rock-salt hafnium(IV) carbide (Fm-3m, #225), palladium atom occupying a hafnium lattice site, 1 in 16
functional: optB88-vdW
remark: doubtful: it includes the strain energy of another functional's geometry
energy of substitution: 5.41 eV